Simulation summary

formula; space group; case; functional; density of states within about 0.4 eV of the Fermi energy [states/eV per atom]
Hf2MoPt; P4/mmm, #123; V_Pt^0 center, supercell of 32 atoms; PBEsol; 0.693